At the HSE06 level, LiSb3O4Br2 (Amm2) (biaxially strained by -1% in the (100) plane) shows a longest distance from Br to its first shell of neighbours of 4.219 Å and a strain normal to the (100) plane of 0.213 %.

At the HSE06 level, Sr4As2ClBr (P-1) (at a pressure of 6 GPa) shows a longest distance from Br to its first shell of neighbours of 3.162 Å and a change in volume of -12.60 %.

At the r2SCAN+D3(BJ) level, C8H6BrN3O2 (P-1) (biaxially strained by +2.4% in the (001) plane) shows a longest distance from Br to its first shell of neighbours of 1.895 Å and a strain normal to the (001) plane of -1.784 %.

At the HSE06 level, Ca4SbBr5 (C2/m) (uniaxial strain ∥ [010]: -1.5%) shows a longest distance from Br to its first shell of neighbours of 3.155 Å and a mean transverse strain of 0.400 %.